| compound | space group | case | method | remark | maximum site-projected spin moment [μB] | E(ε) − E(0) [meV atom⁻¹] | average in-plane normal stress (+ tensile, − compressive) [GPa] |
|---|---|---|---|---|---|---|---|
| KCoO2 | P4/nmm | +2% biaxial strain in the (001) plane, other dimensions held | HSE | not the ground state | 2.919 | 7.629 | 4.037 |